Computed values

With r2SCAN+U, we obtain for orthorhombic cobalt arsenate (No. 38) a V/N of 11.6 Å^3/atom.